Computed values

* freestanding ZrO2 membrane with (011) faces and 12 cation layers, derived from the centrosymmetric Pbcn polymorph, hkl relative to a 5.0 Å × 5.6 Å × 5.2 Å cell, unpassivated: r2SCAN+rVV10 (remark: this method missed its lab check; the Pbcn crystal isn't quite a minimum; it may have no barrier to the lower form; only metastable) bulk-referenced out-of-plane strain between cation planes 1 and 2 (labeled from the surface, two-face average) -5.7 %, bulk-referenced out-of-plane strain between cation planes 2 and 3 (labeled from the surface, two-face average) -2.7 %, bulk-referenced out-of-plane strain between cation planes 3 and 4 (labeled from the surface, two-face average) 3.7 %, bulk-referenced out-of-plane strain between cation planes 4 and 5 (labeled from the surface, two-face average) -0.6 %, bulk-referenced out-of-plane strain between cation planes 5 and 6 (labeled from the surface, two-face average) -0.9 %, bulk-referenced out-of-plane strain between cation planes 6 and 7 (labeled from the surface, two-face average) 1.3 %
* freestanding Hf0.5Zr0.5O2 membrane with (111) faces and 5 cation layers, derived from the polar oIII polymorph (Pca2_1), polar axis c, Hf and Zr in alternate planes, with 1 × (O replaced by N on the positive face and H⁺ added on the negative face) per 45 Å² cell: r2SCAN+rVV10 (remark: not checked against measurements) deviation of the cation interplanar spacing d_1,2 from its bulk value (planes indexed from the surface with positive polarization charge) -1.0 %, deviation of the cation interplanar spacing d_2,3 from its bulk value (planes indexed from the surface with positive polarization charge) 0.1 %, deviation of the cation interplanar spacing d_3,4 from its bulk value (planes indexed from the surface with positive polarization charge) 0.2 %
* freestanding HfO2 membrane with (111) faces and 5 cation layers, derived from the polar oIII polymorph (Pca2_1), polar axis: c, adsorbed HCl: 1 per face, cell area: 45 Å²: r2SCAN+rVV10 (remark: not checked against measurements) deviation of the cation interplanar spacing d_1,2 from its bulk value (planes indexed from the surface with positive polarization charge) 0.7 %